DFT results

Task: estimate the DFT-r2SCAN result for Ta solute in the Σ19 (331)/[1-10] symmetrical tilt grain boundary of fcc Cu (site of lowest segregation energy, one solute atom per 1.11 nm²).
Answer: nearest Cu neighbor distance of the Ta solute 2.58 angstrom, q_Bader of the Ta solute 1.19 e and V_Vor(Ta solute) 12.9 Å³

Task: estimate the DFT-r2SCAN result for Ta at the Cu(111)/Ti(0001) coincidence interface (most stable solute site, one solute atom every 0.66 nm², 4:3 match of surface cells, rotated 30°, Ti strained -0.6% and -0.6% in-plane) (remark: an idealized interface, with no sites tried inside the Ti).
Answer: nearest Cu neighbor distance of the Ta solute 2.55 angstrom, nearest Ti neighbor distance of the Ta solute 2.60 angstrom, local magnetic moment of the Ta solute from Hirshfeld analysis 0.00 Bohr magnetons and V_Vor(Ta solute) 13.7 Å³